DFT results

formula	case	method	remark	electron barrier with polarization pointing away from the electrode minus that with it pointing toward the electrode [eV]
a shorted capacitor of polar (Pca21) Hf0.5Zr0.5O2 (001) between O-ended RuO2(100) electrodes	8 cation planes thick, ordered alloy, rutile RuO2 strained to fit the film, abrupt single-domain model, polarization counted from cubic fluorite, with 1 O added for each outermost cation at its top interface, at the top electrode	spin-polarized r²SCAN+rVV10 on geometries relaxed without spin	the same calculation in r2SCAN+rVV10 missed its lab check; carriers spilled into the film in r2SCAN+rVV10, so barriers and fields reflect a pinned band edge, not the interface; sensitive to spin; includes any change in the interface's bonding	-1.27
shorted capacitor of tetragonal (P4mm) BaTiO3 (001) between Ru(0001) electrodes	11 cation planes thick, ending in BaO, hcp Ru strained to fit the film, single domain	LDA on r²SCAN+rVV10 geometries	the same calculation in r2SCAN+rVV10 missed its lab check; an interface reacted; includes any change in the interface's bonding	-0.11
WZ Al0.86Sc0.14N(0001) between N-terminated MoN(0001) plates with no voltage across them	thickness 8 cation layers, zigzag-chain ordering of the minority cation, MoN in the NiAs structure strained to the film's in-plane lattice, single domain, abrupt interfaces	spin-polarized r²SCAN+rVV10 on geometries relaxed without spin	the same calculation in r2SCAN+rVV10 missed its lab check; an electrode reconstructed; sensitive to spin; includes any change in the interface's bonding	-0.92
ferroelectric Pca2_1 HfO2(001) film sandwiched between Ti-terminated TiC(111) electrodes under short-circuit conditions	NaCl-type TiC strained onto a film of 8 cation planes, sharp-interface monodomain model, polarization relative to the cubic CaF₂-type structure	PBEsol with a finer k-mesh on r²SCAN+rVV10 geometries	the same calculation in r2SCAN+rVV10 missed its lab check; includes any change in the interface's bonding	0.45